{"compound": "MgBe₂N₂", "space_group": "P-3m1, no. 164", "method": "r2SCAN meta-GGA", "crystallographic density D_x [g/cm^3]": 3.09, "energy relative to competing phases [meV/atom]": -93, "cohesive energy of the solid [eV per atom]": 4.99}